With DFT (r2SCAN), we obtain for the (1 0 0) facet of NiPtV (Ama2) a surface energy per unit area of 2.11 J m-2. Calculations on the (011) surface of RhPt3Sb4 (P2/m) with DFT (r2SCAN) yield a surface energy per unit area of 0.70 J m-2. With DFT (r2SCAN), we obtain for the (10-14) facet of Hf3N (R-3m) a surface energy per unit area of 1.79 J m-2. Calculations on the (0 0 1) facet of CaGe2LaRu2 (Pmma) with DFT (r2SCAN) yield a surface energy per unit area of 0.43 J m-2. Calculations on the (101) surface of BeSc2Te4 (Pnma) with r²SCAN+rVV10 yield a surface energy per unit area of 0.50 J m-2. With DFT (r2SCAN), we obtain for the (012) surface of Li2Ga2TiGeO8 (P2221) a surface energy per unit area of 1.41 J m-2. With r²SCAN+rVV10, we obtain for the (10-10) surface of Ni3In (P63/mmc) a surface energy per unit area of 1.71 J m-2. With DFT (r2SCAN), we obtain for the (11-20) facet of AlInS3 (P61) a surface energy per unit area of 0.50 J m-2. Calculations on the (0 0 1) facet of Ga2InTe3 (C2/m) with r²SCAN+rVV10 yield a surface energy per unit area of 0.09 J m-2. Calculations on the (-1 4 3) facet of MgO7Sn3 (P-1) with DFT (r2SCAN) yield a surface energy per unit area of 1.40 J m-2. Calculations on the (1 1 2) facet of CPaSi2V2 (I4/mmm) with DFT (r2SCAN) yield a surface energy per unit area of 2.00 J m-2. With DFT (r2SCAN), we obtain for the (10-14) facet of BaHfP2 (R-3m) a surface energy per unit area of 0.51 J m-2.